Computed values

compound  case  functional  remark  defect relaxation volume in charge state -2 at E_F = E_VBM [Å^3]  relaxation volume ΔV_rel of the -2 charge state, Fermi energy at the conduction band edge [Å^3]  linear strain dependence of the formation energy under in-plane biaxial tension on (001), defect charge -2, Fermi level pinned at the valence band edge [meV/%]  minimum ∂E_form/∂ε over orientations, uniaxial tension along [100] with lateral relaxation, charge state -2, Fermi level at E_v [meV/%]  formation energy change per unit tensile strain under [100] uniaxial stress, highest value over orientations, q = -2, E_F at the valence band maximum [meV/%]
4H-silicon carbide  gallium–fluorine complex (Ga_Si–F_i), lowest-energy structure taken separately for each charge  DD-r2SCAN  the pair may not be bound; not checked against measurements  13.5  12.5  -294  -127  -112